gas-phase electron–ClF₅ collision process yielding the ClF₄⁺ fragment ion, a neutral F atom and 2 free electrons / B2GP-PLYP-D3(BJ)//ωB97X-D3(BJ) (remark: not checked against measurements) / thermodynamic energy threshold E_thr at 0 K 12.78 eV
H-terminated Si(001)-(2×1) except at the reaction site, reaction SiCl3* + H* → SiCl2* + HCl(g) (elimination from an adsorbed fragment; the group's Cl leaves with the other site's H, and its Si atom bonds to that site) at the two atoms of one dimer (Si-SiCl3 and Si-H), lateral cell area of 2.36 nm² / transition-state theory on ωB97M-V//r2SCAN+rVV10 (remark: not checked against measurements) / log10(k/s⁻¹) at 400 °C -10.9 / log10(k/s⁻¹) at 600 °C -5.3 / log10(k/s⁻¹) at 800 °C -1.7 / log10(k/s⁻¹) at 1000 °C 0.7
AlCo (Pm3̄m), freestanding 0.8-nm-thick (110)-oriented thin film, slab of 4 atomic layers, ordered N adlayer (8.9 atoms/nm²) on the top surface / PBEsol (remark: the adsorbed layer is unstable against desorbing as molecules) / relaxed d_1,2 (top layer = 1) 2.080 Å / relaxed d_2,3 (top layer = 1) 1.996 Å / relaxed d_3,4 (top layer = 1) 2.014 Å
ferroelectric Pca2_1 Hf₀.₅Zr₀.₅O₂(001) film sandwiched between Mo(110) electrodes under short-circuit conditions, 8 cation planes thick, ordered alloy, bcc Mo strained to fit the film, abrupt single-domain model, polarization counted from cubic fluorite, with 1/6 O removed for each outermost cation at its top interface / TASK on r2SCAN+rVV10 geometries (remark: not checked against measurements; such voltages were far off in lab checks, mostly with the wrong sign) / built-in potential Vbi (n-type Schottky barrier at the top electrode minus that at the bottom, at D = 0) 0.06 V
wurtzite OZn, F on the O site paired with a vacant Zn site, charge +1, spin 1, about Cs symmetry, nucleus: Zn with 4 O at 1.94 to 2.01 Å, 2.01 Å from the atom with the most spin, mean of 2 alike, the higher in isotropic coupling's size of 2 such / PBEsol on HSE06 geometries (remark: the isotropic part lacks core polarization) / ⁶⁷Zn isotropic hyperfine interaction A_iso -7.83 MHz / ⁶⁷Zn anisotropic hyperfine constant b (A∥ = a + 2b) -0.98 MHz
gas-phase reaction Ir(EtCp)(chd) → Ir(cyclo[C(CH2)CHCHCHCH])(chd) + CH3, chd: 1,3-cyclohexadiene / a collision-limit estimate on ωB97M(2)//PBE0-D3(BJ) with Lindemann falloff (remark: not checked against measurements) / log10 of the upper-bound rate coefficient in s⁻¹ (300 °C, 100 Pa N₂ buffer gas) -12.3
an O vacancy near the interface of SiO2 on Si0.75Ge0.25(001) strained to Si, 2.7 Å into the amorphous SiO2 from interface 1, at a site bonded to 2 Si / HSE06 (remark: one site in one model; shallow levels aren't counted) / charge state with the lowest formation energy at every Fermi level in the Si₀.₇₅Ge₀.₂₅ gap 0.00 e
low-density non-crystalline InGaZnO₄ (mass density 4.75 g/cm³), O atom (bonded to 1 In, 1 Ga and 1 Zn; 3.86 Å from the defect) at an O vacancy holding one H (charge -1; as H on metal; the missing O was bonded to 2 In, 1 Ga and 1 Zn; nearest metals Ga at 1.7 Å, Zn at 2.6 Å, In at 2.6 Å, In at 3.0 Å and Zn at 3.4 Å) / r2SCAN (remark: such values missed their lab check; a learned potential made the glass; it may ionize in a larger cell; metals trap two of the electrons, and in HSE06 such forms are almost never as stable as charge +1; includes a lasting rearrangement of the glass) / ¹⁷O NMR quadrupolar coupling parameter C_Q 5.18 MHz / quadrupole asymmetry parameter η 0.71
gas-phase dissociative ionization e⁻ + GaMe2(PH3) → GaMe2 + PH3⁺ + 2 e⁻ / B2GP-PLYP-D3(BJ)//ωB97X-D3(BJ) (remark: not checked against measurements) / thermodynamic energy threshold E_thr at 0 K 10.00 eV
gallium zinc oxide (amorphous, 5 Ga per 1 Zn), Ga atom (neighbours O at 1.81, 1.84, 1.86 and 1.87 Å; nearest metal Ga at 3.05 Å; 2.39 Å from the defect) at interstitial H (charge 0; as H on metal; nearest metals Ga at 2.0 Å, Ga at 2.4 Å, Ga at 2.9 Å, Ga at 3.0 Å and Ga at 3.0 Å) / HSE06 on r2SCAN geometries (remark: a learned potential made the glass; this form is never the stable one in HSE06) / s-orbital spin population in the atom's PAW sphere -0.002 electrons / p-orbital spin population in the atom's PAW sphere -0.004 electrons / d-orbital spin population in the atom's PAW sphere -0.001 electrons
*CH₃C(O)CHO → *CH₃C(CH)O + *O over Cu(111) / optB88-vdW//rev-vdW-DF2 (remark: the same calculation in rev-vdW-DF2 missed its lab check) / activation barrier relative to the adsorbed reactant 1.44 eV / transition-state energy referenced to the vapour-phase reactant 0.27 eV
monoclinic O₂Zr, Ru on the Zr site / DD-RSH-CAM (remark: not converged with the cell's size; less sure for a partly filled d or f shell) / E(+/3+) - E_VBM 0.82 eV / E_CBM - E(+/3+) 5.47 eV
pristine GaP(110), reaction PH3(g) → PH2* + H* (dissociative adsorption; PH2 goes to the Ga atom and H to the P atom) at two bonded surface atoms (bare Ga and bare P), lateral cell size 1.25 nm² / r2SCAN+rVV10 / length of the newly formed P–Ga bond in the product 2.33 Å / length of the newly formed H–P bond in the product 1.42 Å
(2×1) oxygen-covered W(110) surface (½ ML in threefold sites), reaction Hf(NEtMe)4 → C12H31HfN4* + H* (by C-H scission, on the surface's metal atoms; Hf(NEtMe)4 = tetrakis(ethylmethylamido)hafnium), slab cell with a surface area of 1.13 nm² / optB88-vdW//r2SCAN+rVV10 (remark: not checked against measurements) / energy of the adsorbed products relative to the separated reactants, with surface annealing -2.82 eV
gaseous PdF4, name: palladium tetrafluoride / ωB97M-V//ωB97X-D3(BJ) (remark: a ground state's spin is unsure) / cation ΔE_relax (neutral geometry → loosely bound fragments) -0.40 eV
Ti(NMe2)4 adsorbed on bare anatase TiO2(101), coverage 0.52 per nm², reacted: split into TiC6H18N3 (on O and Ti) and C2H6N (on Ti), 1 Ti-N bond opened / RPBE-D3//r2SCAN+rVV10 (remark: not checked against measurements; other products may be lower) / reactive adsorption energy from the gas (negative if exothermic) -2.21 eV
free-standing α-Ga₂O₃(112̄0) thin film (corundum, R3̄c, 5 cation layers), indexed with a = 5.0 Å, b = 5.0 Å, c = 13.4 Å, no adsorbates / r2SCAN+rVV10 (remark: not checked against measurements) / interlayer spacing between cation layers 1 and 2 (numbered from the surface, averaged over both faces) 2.580 Å / interlayer spacing between cation layers 2 and 3 (numbered from the surface, averaged over both faces) 2.505 Å
vacuum-separated HfO₂ (011) slab containing 8 cation planes and constructed from the non-centrosymmetric orthorhombic structure (space group Pca2_1), P along [001], double-sided H₂O adsorption (1 per face) with 1 H⁺ removed at P+ and re-adsorbed at P−, all per 37 Å² cell / r2SCAN+rVV10 (remark: not checked against measurements) / mean Bader charge of the cations in cation layer 1 from the face the polarization points toward 2.61 e / mean Bader charge of the cations in cation layer 2 from the face the polarization points toward 2.64 e / mean Bader charge of the cations in cation layer 3 from the face the polarization points toward 2.66 e / mean Bader charge of the cations in cation layer 4 from the face the polarization points toward 2.66 e / mean Bader charge of the cations in cation layer 5 from the face the polarization points toward 2.66 e / mean Bader charge of the cations in cation layer 6 from the face the polarization points toward 2.66 e
appearance of F⁺ from gaseous MnF₂ under electron impact (co-products: MnF + 2 e⁻) / B2GP-PLYP-D3(BJ)//ωB97X-D3(BJ) (remark: not checked against measurements) / thermodynamic energy threshold E_thr at 0 K 22.90 eV
AlClI⁺ → AlI⁺ + Cl (gas phase) / ωB97M-V//ωB97X-D3(BJ) (remark: not checked against measurements) / reaction energy for dissociation at 0 K 4.31 eV
aqueous cleavage of the Ge-Ge bond of Ge(OGeH3)3-GeH3 (a cluster model of germanium under its native oxide) by water, 3 additional explicit water molecules, pure water, associative mechanism / ωB97M-V/SMD//B3LYP-D4 (remark: this method missed its lab check) / reactant-complex free energy at 25 °C, referenced to the free reactants 13.1 kJ mol⁻¹ / Gibbs free energy of the first intermediate (adduct) relative to the separated reactants at 25 °C 94.9 kJ mol⁻¹ / ΔG‡ of TS2 (Ge–Ge scission, 25 °C) measured from the separated reactants 155.4 kJ mol⁻¹ / G_rel of intermediate 2 after bond scission and attachment of a new group to the center (25 °C, reference: separated reactants) 140.4 kJ mol⁻¹ / free energy at 25 °C of the third activated complex (2 hydrogen transfers) with the separated reactants taken as zero 148.7 kJ mol⁻¹ / relative Gibbs energy of the post-reaction complex (25 °C, separated reactants as zero) 9.1 kJ mol⁻¹
clean TiN(100), reaction Hf(NMe2)4 → C8H23HfN4* + H* (by C-H scission, on the surface's metal atoms; Hf(NMe2)4 = tetrakis(dimethylamido)hafnium) at a full inhibitor layer of butanal (bound by butanal → C4H7O* + ½ H2; 5.6 per nm²), less one molecule per cell,, surface cell area 1.78 nm², p = 10 Pa / transition-state theory on r2SCAN+rVV10 (remark: not checked against measurements; a higher saddle may lie on the way; an unconfirmed saddle; assumes that the H is carried off; with estimated vibrations) / log10 of the net turnover frequency in s⁻¹ at 150 °C, neglecting competing reactions -25.4 / log10 of the net turnover frequency in s⁻¹ at 250 °C, neglecting competing reactions -22.0 / log10 of the net turnover frequency in s⁻¹ at 350 °C, neglecting competing reactions -19.7
a free-standing (010) film of 6 cation layers cut from monoclinic (P21/c) Hf0.5Zr0.5O2, Hf and Zr in alternate planes, at +1.5% biaxial strain, bare / one-shot HSE06 on r2SCAN+rVV10 orbitals and geometries (remark: this method missed its lab check; the k-mesh can miss a band edge) / ionisation energy from the bulk band edge (mean of both faces) 8.84 eV
the reaction Co(tmeda)Cl2* → Co(tmeda)Cl* + Cl* on Co/Si-terminated CoSi(100), tmeda: tetramethylethylenediamine / r2SCAN+rVV10//rev-vdW-DF2 (remark: the same calculation in rev-vdW-DF2 missed its lab check; the energy of spin polarization is rev-vdW-DF2's; the slab's lower magnetic state isn't used; the top lies below the separated reactants or products) / activation barrier relative to the adsorbed reactant 0.18 eV
[Au(NH₃)₃(H₂O)]³⁺ + NH₃ ⇌ [Au(NH₃)₄]³⁺ + H₂O in water / ωB97M-V/SMD//B3LYP-D4 with 12 explicit outer waters (remark: this method missed its lab check; the method's mean absolute error on like measurements is 1.8 log units) / log stability constant (log₁₀ K) at 25 °C 9.7 / standard-state reaction Gibbs free energy (25 °C) -55.6 kJ mol⁻¹
SiF₂I* -> SiFI* + F* on IrSi(011) with Si termination, in the b < a < c setting / RPBE//rev-vdW-DF2 (remark: not checked against measurements) / ΔEr (each adsorbed species calculated separately) -0.57 eV
decomposition of chemisorbed or physisorbed Hf(NH₂)Cl to surface-bound Hf(NH₂) and Cl on Hf/N-terminated HfN(100) / r2SCAN+rVV10//rev-vdW-DF2 (remark: the same calculation in rev-vdW-DF2 missed its lab check; the program warned about an electronic state) / activation barrier relative to the adsorbed reactant 1.19 eV
a-InGaZnO (In:Ga:Zn = 5:1:6), O atom (bonded to 2 In and 2 Zn; to 2 In and 1 Zn without the defect; 3.82 Å from the defect) at an O vacancy holding one H (charge -1; as H on metal; the missing O was bonded to 2 In and 2 Zn; nearest metals In at 1.6 Å, In at 1.9 Å, In at 2.5 Å, Zn at 2.5 Å and Zn at 2.8 Å) / LAK on r2SCAN geometries (remark: such values missed their lab check; a learned potential made the glass; it may ionize in a larger cell; metals trap two of the electrons, and in HSE06 such forms are almost never as stable as charge +1; includes a lasting rearrangement of the glass) / ¹⁷O NMR quadrupolar coupling parameter C_Q 2.03 MHz
a-InGaZnO (In:Ga:Zn = 4:2:3), O atom (bonded to 2 In and 1 Ga; 2.78 Å from the defect) at an O vacancy holding one H (charge -1; as H on metal; the missing O was bonded to 3 In; nearest metals In at 1.7 Å, In at 2.1 Å, In at 2.3 Å, Ga at 3.0 Å and Zn at 3.1 Å) / HSE06 on r2SCAN geometries (remark: such values missed their lab check; a learned potential made the glass; it may ionize in a larger cell; metals trap two of the electrons, and in HSE06 such forms are almost never as stable as charge +1) / ¹⁷O NMR quadrupolar coupling parameter C_Q 5.05 MHz
gas-phase reaction SnH3(vinyl) → SnH4 + C2H2 / ωB97M-V//PBE0-D3(BJ) (remark: not checked against measurements) / ΔH^‡(298 K), single step 351.1 kJ mol⁻¹ / one-step Gibbs energy of the transition state relative to the reactants at 298 K and 1 bar 348 kJ mol⁻¹ / one-step Gibbs energy of the transition state relative to the reactants at 500 K and 1 bar 345 kJ mol⁻¹ / one-step Gibbs energy of the transition state relative to the reactants at 700 K and 1 bar 342 kJ mol⁻¹
bare Ir(111) surface, F atom (bonded to C) of intact adsorbed CF, at a coverage of 0.98/nm² / r2SCAN on r2SCAN+rVV10 geometries / Bader atomic charge q(F) in the electronic ground state -0.65 e / net Bader charge of the core-ionized fluorine atom, core-hole charge included 0.01 e / number of electrons gained by the adsorbate on core-hole formation from Bader analysis, which overestimates the charge transfer 0.77
C substituting for Si at the coincidence interface of Si-terminated NiSi2(111) with Ti-terminated TiN(111), A = 0.88 nm² per solute, coincidence lattice of 7:12 surface meshes, azimuthal rotation 10.9°, TiN strained by -2.8% and -2.8% / RPBE (remark: the same calculation in r2SCAN missed its lab check; an idealized interface, with no sites tried inside the TiN; the conductor would break within itself first) / change in ideal work of separation per segregant atom, Rice-Wang thermodynamic model, segregant on the TiN fracture surface (negative if embrittling) -0.86 eV